compound	symmetry	case	functional	remark	result	observed
SiC	P3m1	+1.5% biaxial strain in the (10-10) plane	DFT (PBE)	-	lattice constant c 12.87 Å; density 3.078 g/cm³; mean distance to the nearest neighbour 1.903 Å; shortest distance from Si to its first shell of neighbours 1.902 Å; longest distance from Si to its first shell of neighbours 1.931 Å; strain normal to the (10-10) plane -0.472 %	unstrained SiC (4H, P63mc): density 3.2 g/cm³
LiCaAgAl	F-43m	-	DFT (PBEsol)	without LO-TO splitting	top optical phonon 313 cm⁻¹	-
InP3O9	Cc	-	PBE+D3(BJ)	doubtful	hole mass (harmonic mean over directions) 3.601 m_e	-
B2 CsH	-	+2.25% shear strain between [110] and [001]	DFT-LDA	doubtful: the result may have an error that comes from the set-up or the analysis	mean electron mass 0.34 electron masses	-